Simulation summary

scandium indium nitride (Sc₃InN₄) (space group Pmmn), Sn incorporated on the Sc sublattice (Sn_Sc) (site 2 of 3), 1-in-12 replacement by HSE06 => calculated largest E_g near the Fermi energy 1.531 eV, calculated energy gap between occupied and unoccupied states 0.000 eV
NiAuIn4 (space group P4/mmm) by AM05 => N(E) within ~0.4 eV of E_F 0.400 states/eV per atom
CdZnGeO4 (space group Cm), neutral O vacancy (site 1 of 8), 28-atom cell, from the pure elements by r2SCAN => E_f 4.05 eV
Cd₃MgSTe₃(11-20) surface (space group P3m1), slab thickness = 6.7 Å by N12-SX (remark: doubtful: it includes the strain energy of another functional's geometry) => surface formation energy 0.20 J m⁻²
BaScSi (space group P4/nmm), (100) surface, 9.5 Å film by r2SCAN => surface formation energy 0.86 J m⁻²
SrCa₃Mg₄ intermetallic (space group P4/mmm), Zr incorporated on the Ca sublattice (Zr_Ca) (site 1 of 3), x_Zr = 8.33% by r2SCAN => N(E) within ~0.4 eV of E_F 0.805 states/eV per atom
H₄MnPO₅F (space group P-1), neutral vacant O site (Vac_O) (site 2 of 5), cell size N_atoms = 24 by optB86b-vdW+U => net spin magnetisation per cell 10 μB, max. atomic spin moment m_s 4.651 μB
Bi₂Sr₃Ba₃SbCl₃ (space group Cm) by r2SCAN => calculated band-gap energy 1.21 eV